[r2SCAN+U] monoclinic MnAs₂O₇ (P2₁): energy above the hull (EAH) = 15 meV atom⁻¹, mass per unit volume = 4.00 g/cm^3